When a vacancy of Ge next to a vacancy of Si in zinc-blende SiGe (space group F-43m) (an ordered alloy, charge -3, spin 1/2, about C1 symmetry, nucleus: Si with 4 Ge at 2.41 to 2.45 Å, 5.57 Å from the atom with the most spin) is calculated with DFT-HSE06 (remark: sensitive to the k-mesh; rough, as it's sensitive to the k-mesh; the isotropic part lacks core polarization), the principal ²⁹Si hyperfine value (smallest in size) is -27.6 MHz, the principal ²⁹Si hyperfine value (middle in size) is -28.2 MHz and the principal ²⁹Si hyperfine value (largest in size) is -40.3 MHz.

We ran rev-vdW-DF2 on r²SCAN+rVV10 geometries on one CO2 molecule in OSG (SiCOH) with two methyl groups per three Si atoms (modeled as Si₂₇C₁₈O₄₅H₅₄) (at the bottleneck of one simulation cell, centered 1.94 Å from the nearest atom of the unperturbed glass, shortest guest–host contact O···H 2.41 Å) (remark: not checked against measurements; the glass is a bond-switching model; what the saddle joins is unconfirmed; the top is approximate, as no saddle converged) and found that its barrier to permeation (highest point of the easiest path through the glass, relative to the free gas) is -0.06 eV and its barrier to diffusion (highest point of the easiest path through the glass, relative to the lowest site) is 0.20 eV.

We ran LAK on r²SCAN geometries on an O atom (bonded to 2 In and 1 Ga; 3.85 Å from the defect) at interstitial H (charge -1; as a hydroxyl; nearest metals In at 2.7 Å, In at 2.7 Å, In at 3.0 Å, In at 3.3 Å and In at 3.5 Å) in amorphous In-Ga-Zn-O (In:Ga:Zn = 3:1:1) (remark: such values missed their lab check; a learned potential made the glass; it may ionize in a larger cell; metals trap two of the electrons, and in HSE06 such forms are almost never as stable as charge +1) and found that its quadrupole coupling C_Q of ¹⁷O is 3.13 MHz.

We ran HSE06 on r²SCAN geometries on an O atom (bonded to 2 In and 2 Zn; 3.38 Å from the defect) at an O vacancy (charge 0; the missing O was bonded to 2 In and 1 Zn; nearest metals In at 1.8 Å, Zn at 2.1 Å, In at 2.5 Å, Ga at 3.1 Å and Ga at 3.6 Å) in amorphous InGaZnO₄ with a low mass density of 5.24 g cm⁻³ (remark: such values missed their lab check; a learned potential made the glass; the sign means little, as η is near 1) and found that its quadrupole coupling C_Q of ¹⁷O is -2.18 MHz.

We ran DFT-r2SCAN on P on N's site next to interstitial F in wurtzite GaN (space group P63mc) (in its lowest form at each charge) (remark: not checked against measurements) and found that its relaxation volume (charge -1, Fermi level at the valence band top) is 22.4 Å³, its relaxation volume (charge -1, Fermi level at the conduction band bottom) is 16.6 Å³, its slope of the formation energy with tensile biaxial strain in the (001) plane (charge -1, Fermi level at the valence band top) is -374 meV/%, its slope of the formation energy with tensile strain under uniaxial stress along [100] (charge -1, Fermi level at the valence band top, minimum over orientations) is -133 meV/% and its slope of the formation energy with tensile strain under uniaxial stress along [100] (charge -1, Fermi level at the valence band top, maximum over orientations) is -112 meV/%.

We ran rev-vdW-DF2 on the reaction CCHCC* → CHC* + C2* on Mo(110) (remark: not checked against measurements) and found that its reaction energy (each species adsorbed separately) is -1.02 eV.

We ran HSE06 ΔSCF on an N atom (bonded to 4 Ga at 1.95 to 1.98 Å; 1.2 Å into the GaN from the interface at the Ga face (0001) of GaN) in a stack of Si₃N₄/GaN stack with interfaces on the polar GaN faces (remark: atoms' shifts narrowly missed their lab check; one small model of the interface) and found that its core-level N 1s binding-energy shift (relative to the mean line inside the GaN) is 0.00 eV.

We ran r²SCAN+rVV10 on the reaction Ru(tmm)(CO)3 → Ru(tmm)(CO)2* + CO (Ru(tmm)(CO)3 = tricarbonyl(trimethylenemethane)ruthenium) at a full inhibitor layer of pivalic acid (bound by tBuCOOH + OH* → C5H9O2* + H2O; 2.8 per nm²), less one molecule per cell, on amorphous SiO₂ film surface with an areal OH density of 4.1/nm² (simulation cell cross-section 1.45 nm²) (remark: one patch of a glass that a learned potential made; the slab has a lower form) and found that its reacting Ru-O distance at the transition state is 2.85 Å and its reacting Ru-C distance at the transition state is 2.89 Å.

When one Co atom on a free-standing 1H-WS₂ sheet with an O impurity on one S site of the upper surface (at the site where it settles coming from above, 81 atoms per repeat unit of the sheet) is calculated with r²SCAN+rVV10, the highest filled level relative to the vacuum (on the atom's side) is -4.55 eV and the lowest empty level relative to the vacuum (on the atom's side) is -3.83 eV.

We ran r²SCAN-D4//ωB97X-D3(BJ) on gaseous TeHBr (name: bromohydridotellurium) (remark: not checked against measurements) and found that its vertical ionization energy is 8.64 eV, its adiabatic ionization energy is 8.62 eV, its vertical electron affinity is 0.93 eV, its adiabatic electron affinity is 1.97 eV and its anion vertical detachment energy is 2.73 eV.

We ran optB88-vdW//rev-vdW-DF2 on the decomposition of surface-bound SiHCl₂ to surface-bound SiHCl and chlorine adatom on Rh(111) (remark: the same calculation in rev-vdW-DF2 missed its lab check) and found that its activation barrier from the adsorbed reactant is 0.09 eV.

We ran rev-vdW-DF2 on SiBr adsorbed on tetragonal MoSi₂(110) with mixed Mo/Si termination (remark: some starts fell apart, so it may be short-lived) and found that its shortest bond from adsorbate Si to surface Si is 2.32 Å, its shortest bond from adsorbate Si to surface Mo is 2.97 Å, its shortest bond from adsorbate Br to surface Mo is 2.67 Å and its Si-Br bond length within the adsorbate is 2.57 Å.

When a single Co adatom on the Cu(100) surface whose outermost layer is one-quarter Si is calculated with transition-state theory on PBEsol with r²SCAN+rVV10's prefactor (remark: not checked against measurements; the adatom is metastable, as it's lower once it enters or rearranges the surface; the added element's arrangement is assumed; the prefactor is assumed, and may be tenfold off), the rate per path of exchange with a surface atom (25 °C) is 4.9e+10 s⁻¹ and the rate per path of exchange with a surface atom (100 °C) is 1.2e+11 s⁻¹.

We ran r²SCAN+rVV10 on the reaction SiH2Cl* → SiHCl* + H* (decomposition of an adsorbed fragment; the group's H moves to a surface Si atom that is three or more bonds from its site, and its Si atom bonds to a surface Si atom that is two bonds from its site) at the two atoms of one dimer (Si-SiH2Cl and Si-Cl) on otherwise bare Si(001)-2×1 with one P atom in the nearest like top site that isn't bonded to the site (periodic surface cell, 2.36 nm²) (remark: a bare dimer is flat rather than buckled in some state) and found that its zero-point correction to the reaction energy is 0.01 eV.

When the ligand transfer O* + SiF4 → O-SiF3* + F*, which hands F to a top Ga atom (originally bonded to 3 O) on clean β-Ga₂O₃(010) surface (1.37 nm^2 surface supercell) is calculated with transition-state theory on RPBE//r²SCAN+rVV10 (remark: not checked against measurements; a higher saddle may lie on the way; the saddle covers only a later part of the step; the surface is metastable, as it has a lower form), the log10 of the rate constant of crossing the barrier in s⁻¹ (from the adsorbed state, 150 °C) is 12.0.

When the product complex of the gas-phase ligand exchange ScCl3 + Al(N(CH3)2)3 → Sc(N(CH3)2)Cl2 + Al(N(CH3)2)2Cl (singlet state) is calculated with ωB97X-D3(BJ), the Al-Cl distance (bond that the reaction forms) is 2.13 Å and the Al-Cl Mayer bond order (bond that the reaction forms) is 1.16.

We ran rev-vdW-DF2 on Nb(CH2) adsorbed on Si-terminated NbSi2(10-12) and found that its shortest bond from adsorbate Nb to surface Si is 2.46 Å, its shortest bond from adsorbate Nb to surface Nb is 3.01 Å, its shortest bond from adsorbate C to surface Si is 1.90 Å, its shortest bond from adsorbate C to surface Nb is 2.45 Å, its Nb-C bond length within the adsorbate is 2.33 Å and its longest C-H bond length within the adsorbate is 1.12 Å.

We ran r²SCAN+rVV10//rev-vdW-DF2 on RuCl₄* + AlH₃* -> AlH₃Cl* + RuCl₃* on Al-terminated RuAl (100) (remark: the same calculation in rev-vdW-DF2 missed its lab check) and found that its activation barrier from the separately adsorbed reactants is 0.67 eV.

We ran rev-vdW-DF2 on CH₂CH adsorbed on the N-precovered (13.8 nm⁻²), Al/Sc-terminated Al₃Sc(111) surface (cell cross-section 1.16 nm^2) (remark: this method missed its lab check on clean surfaces; the surface itself rearranges; the layer rearranges into a higher form than its reference, and a lower one may exist; the layer has a lower arrangement that the search missed; the layer is metastable) and found that its formation energy (against CH4(g) and H2(g)) is 1.31 eV and its change in adsorption energy from the clean surface (positive if weaker) is -0.69 eV.

We ran DFT-PBEsol on the band of the Si-H stretch of SiH bonded to three Si (5 modes per cell) at the reacting site before the step Si-H* + SiMe3(NMe2) → Si-SiMe3* + HNMe2 on Si(111), with one H on each top Si atom (1.2 nm² cell) (remark: not checked against measurements; rough, from few k-points) and found that its infrared intensity (per cell, summed over both in-plane directions) is 0.0 km/mol.

When a short-circuited Pd(001)/KNbO₃(001)/Pd(001) capacitor with a tetragonal P4mm film (17 cation planes thick, ending in NbO2, fcc Pd strained to fit the film, abrupt single-domain model) is calculated with r²SCAN+rVV10 (remark: not checked against measurements), the out-of-plane strain in the film's middle (relative to the bulk at the same in-plane lattice) is -0.6 % and the mean out-of-plane polar cation-anion offset in the bulk is 0.14 Å.

When gaseous C2HF3⁻ (doublet, anion of: trifluoroethylene) is calculated with ωB97X-D3(BJ) (remark: the ion is at best metastable), the zero-point energy is 0.694 eV, the lowest harmonic wavenumber is 138 cm-1 and the highest harmonic wavenumber is 3122 cm-1.

We ran DFT-HSE06 on a v(O)-Si(Hf) pair in m-HfO₂ (charge -1, spin 1/2, on the O site with 3 Hf at a mean 2.08 Å, about C1 symmetry, nucleus: O with 3 Hf at 2.04 to 2.14 Å, 2.88 Å from the atom with the most spin) and found that its principal ¹⁷O hyperfine value (smallest in size) is -14.2 MHz, its principal ¹⁷O hyperfine value (middle in size) is -14.3 MHz, its principal ¹⁷O hyperfine value (largest in size) is -18.9 MHz and its core-polarization part of the isotropic ¹⁷O hyperfine coupling is 0.73 MHz.

We ran r²SCAN with semicore states on an O atom (bonded to 1 In, 2 Ga and 1 Zn at 1.85 to 2.43 Å) in amorphous In-Ga-Zn-O (In:Ga:Zn = 1:3:2) (defect-free quenched configuration #2) (remark: such values missed their lab check; a learned potential made the glass) and found that its quadrupole coupling C_Q of ¹⁷O is 3.11 MHz.